Computed values

Ti-doped polar orthorhombic HfO2 (Pca2₁) with Ti on 6.25% of cation sites ((111) film, equibiaxial strain -2%, one SQS realization, cell contents Hf30Ti2O64) was studied in r2SCAN+rVV10, where its average Bader charge of Hf equals 2.73 e.